First-principles data

TiVCl2F4 [P1] by r2SCAN+U → energy of formation -2.77 eV per atom